Computed values

[ωB97M-V//ωB97X-D3(BJ)] the gas-phase dissociation Ti(O)H2⁺ (rearranged) → TiH2⁺ (rearranged) + O (remark: not checked against measurements; unsure, as CCSD(T) disagrees): dissociation energy (T = 0 K) = 6.62 eV